Calculated properties

r²SCAN+rVV10 gives a Ta atom (bonded to 5 Cl, and to O of the surface) of intact adsorbed TaCl5 on clean MgO(100) surface (surface coverage 0.71 nm⁻²) (remark: a bond of the surface opens) a shortest Ta-Cl bond distance of 2.34 Å, a maximum Ta–Cl bond length of 2.39 Å, a r(Ta_ads–O_surf) of 1.93 Å and a vertical position with respect to the top non-H surface atom prior to adsorption of 2.6 Å.